DFT results

formula & symmetry & system & theory & remark & top optical phonon [cm⁻¹] \\
\hline
SrSiO3 & Pm-3m & at 10 GPa & r2SCAN+D4 & without LO-TO splitting & 694 \\